DFT results

formula	system	functional	remark	log10(k∞/k_coll) at 100 °C	log10(k∞/k_coll) at 200 °C	log10(k∞/k_coll) at 300 °C	log10(k∞/k_coll) at 400 °C
protonolysis reaction WF6(g) + CH3CH2OH(g) → W(CH3CH2O)F5(g) + HF(g)	-	transition-state theory with Eckart tunneling on ωB97M-V//ωB97X-D3(BJ)	this method missed its lab check on rates	-12.5	-11.0	-10.0	-9.3
gas-phase protolysis Nb((CH3)3CN)(N(CH3)2)3 + N2H4 → Nb((CH3)3CN)(N(CH3)2)2(NH2NH) + HN(CH3)2	-	transition-state theory with Eckart tunneling on ωB97M-V//ωB97X-D3(BJ)	this method missed its lab check on rates	-7.7	-7.4	-7.2	-7.0
the gas-phase protolysis WOF4 + CH3CH2OH → WO(CH3CH2O)F3 + HF	-	transition-state theory with Eckart tunneling on ωB97M-V//ωB97X-D3(BJ)	this method missed its lab check on rates; overstated, as the saddle lies below the reactants	-4.7	-4.8	-4.9	-4.9
gas-phase ligand exchange SiH(N(CH3)2)3 + SiH2Cl2 → SiCl(N(CH3)2)3 + SiH3Cl	-	transition-state theory with Eckart tunneling on ωB97M-V//ωB97X-D3(BJ)	not checked against measurements; part of the path wasn't followed, so the barrier may be higher	-23.5	-19.9	-17.4	-15.7
the gas-phase addition Nb((CH3)3CN)(N(CH3)2)3 + N2H4 → Nb((CH3)3CNH)(N(CH3)2)3(NH2NH)	-	transition-state theory with Eckart tunneling on ωB97M-V//ωB97X-D3(BJ)	not checked against measurements; may be far slower at low pressure	-15.1	-13.2	-11.9	-10.9
the gas-phase protolysis WOF4 + HBr → WOBrF3 + HF	-	transition-state theory with Eckart tunneling on ωB97M-V//ωB97X-D3(BJ)	this method missed its lab check on rates	-10.7	-9.3	-8.3	-7.6
formation of PtH(GeH3)(CH3)2(CO)2 from Pt(CH3)2(CO)2 and GeH4 by gas-phase oxidative addition	-	transition-state theory with Eckart tunneling on ωB97M-V//ωB97X-D3(BJ)	this method missed its lab check on rates; may be far slower at low pressure	-16.3	-13.8	-12.1	-10.9
gas-phase abstraction Ru(Me-amd)2(CO)2 + CH3 → Ru(CH3NC(CH3)NCH2)(Me-amd)(CO)2 + CH4	Me-amd: N,N'-dimethylacetamidinate	transition-state theory with Eckart tunneling on ωB97M-V//ωB97X-D3(BJ)	not checked against measurements	-8.2	-7.5	-6.9	-6.5
gas-phase ligand-exchange reaction Al(C2H5)(CH3)Cl + Zn(C2H5)2 → Al(C2H5)2Cl + Zn(C2H5)(CH3)	-	transition-state theory with Eckart tunneling on ωB97M-V//ωB97X-D3(BJ)	not checked against measurements; overstated, as the saddle lies below the reactants	-0.3	-1.2	-2.1	-2.7
gas-phase ligand-exchange reaction HfH2(CH3O)2 + AlH3 → HfH3(CH3O) + AlH2(CH3O)	-	transition-state theory with Eckart tunneling on ωB97M-V//ωB97X-D3(BJ)	not checked against measurements; in ωB97M-V at 300 °C it's limited by the products' separation, so only an upper bound; overstated, as the saddle lies below the reactants; the pair may be trapped as a complex	-9.2	-7.2	-5.8	-4.9
the gas-phase protolysis SiH2Cl2 + HBr → SiHBrCl2 + H2	-	transition-state theory with Eckart tunneling on ωB97M-V//ωB97X-D3(BJ)	this method missed its lab check on rates	-24.9	-20.4	-17.4	-15.3
protonolysis reaction RhClI2(g) + HI(g) → RhI3(g) + HCl(g)	-	transition-state theory with Eckart tunneling on ωB97M-V//ωB97X-D3(BJ)	this method missed its lab check on rates; a ground state's spin is unsure; overstated, as the saddle lies below the reactants	-0.5	-1.2	-1.7	-2.0
the gas-phase ligand exchange Pt(acac)2 + BCl3 → Pt(acac)Cl + BCl2OC(CH3)(CHC(CH3)(O))	acac: acetylacetonate	transition-state theory with Eckart tunneling on ωB97M-V//ωB97X-D3(BJ)	not checked against measurements; the pair may be trapped as a complex	-8.5	-7.9	-7.5	-7.2
gas-phase protolysis TaH3Cp2 + CH3OH → TaH2(CH3O)Cp2 + H2	-	transition-state theory with Eckart tunneling on ωB97M-V//ωB97X-D3(BJ)	this method missed its lab check on rates	-22.9	-19.1	-16.6	-14.9
the gas-phase protolysis MoO2F2 + (CH3)2NNH2 → MoO2(CH3N(CH3)NH)F + HF	-	transition-state theory with Eckart tunneling on ωB97M-V//ωB97X-D3(BJ)	this method missed its lab check on rates	-6.6	-6.5	-6.4	-6.3
protonolysis reaction Al(C2H5)3(g) + HBr(g) → Al(C2H5)2Br(g) + C2H6(g)	-	transition-state theory with Eckart tunneling on ωB97M-V//ωB97X-D3(BJ)	this method missed its lab check on rates; overstated, as the saddle lies below the reactants	-3.3	-3.4	-3.5	-3.6